First-principles data

We ran PBEsol on HSE06 geometries on an O vacancy (charge 0; 6.4 Å into the amorphous InGaZnO4 from the interface; nearest its centre are In at 1.8 Å, Zn at 1.9 Å and In at 2.0 Å) in a stack of amorphous Al2O3 on amorphous InGaZnO4 (remark: atoms' shifts narrowly missed their lab check; one small model of the interface) and found that its defect-induced initial-state In 3d core-level shift for one atom 1.8 Å from the defect center is 0.47 eV, its defect-induced initial-state Zn 2p core-level shift for one atom 1.9 Å from the defect center is 0.59 eV, its defect-induced initial-state In 3d core-level shift for one atom 2.0 Å from the defect center is 0.33 eV, its defect-induced initial-state Zn 2p core-level shift for one atom 2.3 Å from the defect center is 0.66 eV, its defect-induced initial-state O 1s core-level shift for one atom 2.4 Å from the defect center is 0.93 eV and its defect-induced initial-state O 1s core-level shift for one atom 2.5 Å from the defect center is 0.56 eV.

We ran PBEsol on HSE06 geometries on an O vacancy with added F (charge +1; 2.6 Å into the amorphous In3GaZn2O8 from the interface; nearest its centre are F at 0.0 Å, In at 2.1 Å and In at 2.4 Å) in a stack of Al2O3 on In3GaZn2O8 (both amorphous) (remark: atoms' shifts narrowly missed their lab check; one small model of the interface) and found that its defect-induced initial-state In 3d core-level shift for one atom 2.1 Å from the defect center is 0.50 eV, its defect-induced initial-state In 3d core-level shift for one atom 2.4 Å from the defect center is 0.65 eV, its defect-induced initial-state In 3d core-level shift for one atom 2.5 Å from the defect center is 0.36 eV, its defect-induced initial-state Zn 2p core-level shift for one atom 2.5 Å from the defect center is 0.69 eV, its defect-induced initial-state O 1s core-level shift for one atom 2.7 Å from the defect center is 0.26 eV and its defect-induced O 1s XPS binding energy shift in the initial-state approximation for the one atom of the lower-valued of 2 types located 2.8 Å from the center of the defect is 0.52 eV.